DFT results

Q: What does optB88-vdW//rev-vdW-DF2 give for cyclo[C(CHCH3)CHCHCHCH] adsorbed on Al/Ni-terminated NiAl(110) (remark: the same calculation in rev-vdW-DF2 missed its lab check)?
A: The adsorption energy ΔE_ads (exothermic negative) is -1.26 eV and the formation energy relative to CH4(g) and H2(g) is 6.96 eV.